When a neutral O-site vacancy (V_O) (site 2 of 3) in a sheet of As₂O₃ (arsenic trioxide) (20-atom cell, O-rich) is calculated with LDA (remark: doubtful: it includes the strain energy of another functional's geometry), the formation energy is 2.9 eV.
When a neutral Hf-site vacancy (V_Hf) in HfMnAs₂ (P3̄m1) (32-atom cell, from the pure elements) is calculated with r2SCAN+rVV10 (remark: doubtful: it includes the strain energy of another functional's geometry), the formation energy is 2.6 eV.
When a neutral Ta-on-In antisite defect (Ta_In) in InTaO₄ (indium tantalate) (Pnc2) (24-atom cell, from the pure elements) is calculated with WC (remark: doubtful: it includes the strain energy of another functional's geometry), the formation energy is -1.2 eV.
We ran PBEsol on a neutral Pt-site vacancy (V_Pt) (7-fold site) in Pt₅Nb₄Ge₅ (C2) (28-atom cell, from the pure elements) and found that its formation energy is 2.6 eV.